First-principles data

compound & symmetry & system & functional & result & lab value \\
\hline
La2Ti2O7 & P21 & (001) surface & DFT-r2SCAN & E$_{vac}$ − E$_{VBM}$ 6.73 eV & - \\
titanium niobium boride (TiNbB$_4$) & P6/mmm, #191 & - & DFT-r2SCAN & phonon-limited resistivity at 300 K along the most conductive direction (r2SCAN) 6.36 μΩ-cm & - \\
BiAuTe & C2/c & (111) surface & r2SCAN+rVV10 & surface energy 0.50 J/m² & - \\
bismuth cobalt rhodium telluride (Bi$_4$CoRh$_3$Te$_4$) & R3, #146 & - & DFT-HSE06 & theoretical smallest direct gap 0.59 eV & - \\
AgCdSbSe4 & I-4 & (211) surface & r2SCAN+rVV10 & surface energy 0.44 J/m² & - \\
monazite-type VPrO$_4$ & - & - & r2SCAN+U & bulk elastic modulus 111 GPa & - \\
Lu2O3 & Ia-3 & - & DFT-HSE06 & theoretical energy band gap 5.36 eV & band gap = 5.5 eV \\
BeSiN$_2$ & P-4m2, #115 & - & DFT-r2SCAN & D$_{calc}$ 3.27 g/cm3; E$_{hull}$ (compound itself excluded from the hull) 9 meV atom⁻¹; cohesive energy per atom 5.90 eV atom⁻¹ & BeSiN2 (wurtzite, P63mc): density = 3.12 g/cm³ (pycnometric) \\
NiCoZr$_2$GeSb & R3m, #160 & - & r2SCAN with the gap of HSE06, with independent particles & film extinction coefficient at 365 nm 2.81; n (film, λ = 365 nm) 4.41 & - \\
VNiBe$_2$ intermetallic & Fm-3m, #225 & (110) facet & DFT-PBEsol & surface energy 2.65 J/m² & - \\
Ti6TaV3O22 & P1 & - & r2SCAN+U with the gap of HSE06, with independent particles & film extinction coefficient at 248 nm 1.61; n (film, λ = 248 nm) 2.93 & - \\
aluminum arsenide (AlAs) & Pbam, #55 & (100) facet & DFT-r2SCAN & surface energy 0.67 J/m² & - \\